At the DFT (r2SCAN) level, Pd$_{2}$Ti$_{3}$Si$_{3}$ in Cmcm shows a CIE L* of 76, an a* coordinate in CIELAB color space of 0.00, a colour coordinate b* of 3 and a chroma (C*$_{ab}$) of 3.
At the DFT (r2SCAN) level, Al$_{6}$Ag$_{6}$Mg in P6/mmm shows a CIE L* of 87, an a* coordinate in CIELAB color space of -2, a colour coordinate b* of -1 and a chroma (C*$_{ab}$) of 2.
At the DFT (r2SCAN) level, Ga$_{3}$Cu$_{2}$Hf$_{2}$ in C2/m shows a CIE L* of 77, an a* coordinate in CIELAB color space of -2, a colour coordinate b* of 1 and a chroma (C*$_{ab}$) of 2.
At the DFT (r2SCAN) level, BiMg$_{2}$N in R-3m shows a CIE L* of 65, an a* coordinate in CIELAB color space of 26, a colour coordinate b* of -9 and a chroma (C*$_{ab}$) of 28.
At the DFT (r2SCAN) level, PtIrFeNb in I-4m2 shows a CIE L* of 80, an a* coordinate in CIELAB color space of -1, a colour coordinate b* of 1 and a chroma (C*$_{ab}$) of 2.
At the DFT (r2SCAN) level, ZrAlSb2 in Amm2 shows a CIE L* of 76, an a* coordinate in CIELAB color space of 1, a colour coordinate b* of -1 and a chroma (C*$_{ab}$) of 2.
At the DFT (r2SCAN) level, Au$_{3}$La$_{2}$Sr in P4/mmm shows a CIE L* of 83, an a* coordinate in CIELAB color space of -9, a colour coordinate b* of 27 and a chroma (C*$_{ab}$) of 29.
According to DFT (r2SCAN), CuNi$_{2}$Co in R-3m has a CIE L* of 84, an a* coordinate in CIELAB color space of 2, a colour coordinate b* of 2 and a chroma (C*$_{ab}$) of 3.